Computed values

Task: estimate the r2SCAN result for Sr$_2$CuIn$_3$ (Cm).
Answer: electrons per atom (filled shells, Cu 3d) 9.8, band centre from the Fermi level (filled shells, Cu 3d) -2.69 eV, electrons per atom (filled shells, In 5s) 1.3, band centre from the Fermi level (filled shells, In 5s) -5.45 eV, electrons per atom (filled shells, In 5p) 2.6 and band centre from the Fermi level (filled shells, In 5p) -2.02 eV

Q: What does r2SCAN give for MgTaN$_2$ (I4$_1$/amd)?
A: The electrons per atom (filled shells, Ta 5d) is 3.1, the band centre from the Fermi level (filled shells, Ta 5d) is -4.76 eV, the electrons per atom (filled shells, N 2p) is 4.5 and the band centre from the Fermi level (filled shells, N 2p) is -5.01 eV.

Q: What does r2SCAN give for SrCaMg2Ag4 (R-3m)?
A: The electrons per atom (filled shells, Ag 4d) is 9.9 and the band centre from the Fermi level (filled shells, Ag 4d) is -5.19 eV.

Q: What does r2SCAN give for YRu$_2$Sb$_2$ (I4/mmm)?
A: The electrons per atom (filled shells, Y 4d) is 2.0, the band centre from the Fermi level (filled shells, Y 4d) is -2.57 eV, the electrons per atom (filled shells, Ru 4d) is 7.7, the band centre from the Fermi level (filled shells, Ru 4d) is -2.47 eV, the electrons per atom (filled shells, Sb 5s) is 1.4 and the band centre from the Fermi level (filled shells, Sb 5s) is -10.80 eV.

Q: What does r²SCAN+U give for Gd$_2$MgCrO$_6$ (P$\bar{1}$)?
A: The electrons per atom (filled shells, O 2p) is 5.0 and the band centre from the valence band top (filled shells, O 2p) is -2.71 eV.

Q: What does r2SCAN give for LiCdScF6 (P-31c)?
A: The electrons per atom (filled shells, Cd 4d) is 10, the band centre from the valence band top (filled shells, Cd 4d) is -4.28 eV, the electrons per atom (filled shells, Sc 3d) is 1.0, the band centre from the valence band top (filled shells, Sc 3d) is -2.10 eV, the electrons per atom (filled shells, F 2p) is 5.7 and the band centre from the valence band top (filled shells, F 2p) is -1.44 eV.

Q: What does r²SCAN+U give for KNp(SO$_4$)$_2$ (P$\bar{1}$)?
A: The electrons per atom (filled shells, S 3p) is 1.2, the band centre from the valence band top (filled shells, S 3p) is -8.23 eV, the electrons per atom (filled shells, O 2p) is 4.8 and the band centre from the valence band top (filled shells, O 2p) is -4.90 eV.

Q: What does r2SCAN give for CuInGa$_3$ (P2$_1$/m)?
A: The electrons per atom (filled shells, Ga 4s) is 1.2, the band centre from the Fermi level (filled shells, Ga 4s) is -5.98 eV, the electrons per atom (filled shells, Ga 4p) is 2.0 and the band centre from the Fermi level (filled shells, Ga 4p) is -4.19 eV.

Q: What does r²SCAN+rVV10 give for Ag3(PF6)F2 (C222)?
A: The electrons per atom (filled shells, Ag 4d) is 9.9, the band centre from the valence band top (filled shells, Ag 4d) is -1.52 eV, the electrons per atom (filled shells, P 3p) is 0.8, the band centre from the valence band top (filled shells, P 3p) is -8.47 eV, the electrons per atom (filled shells, F 2p) is 5.6 and the band centre from the valence band top (filled shells, F 2p) is -4.83 eV.

Task: estimate the r²SCAN+rVV10 result for Tl$_4$Zr$_6$CCl$_{18}$ (C2/m).
Answer: electrons per atom (filled shells, Cl 3p) 5.4 and band centre from the valence band top (filled shells, Cl 3p) -4.02 eV

Task: estimate the r²SCAN+rVV10 result for Y$_4$RhTe$_2$S (P2/m).
Answer: electrons per atom (filled shells, Y 4d) 2.0, band centre from the Fermi level (filled shells, Y 4d) -2.92 eV, electrons per atom (filled shells, Rh 4d) 8.4, band centre from the Fermi level (filled shells, Rh 4d) -2.58 eV, electrons per atom (filled shells, Te 5s) 1.7 and band centre from the Fermi level (filled shells, Te 5s) -12.23 eV

Task: estimate the r2SCAN result for RuAsTe (P21).
Answer: electrons per atom (filled shells, Ru 4d) 7.4, band centre from the valence band top (filled shells, Ru 4d) -2.23 eV, electrons per atom (filled shells, As 4s) 1.7, band centre from the valence band top (filled shells, As 4s) -10.80 eV, electrons per atom (filled shells, As 4p) 3.4 and band centre from the valence band top (filled shells, As 4p) -3.15 eV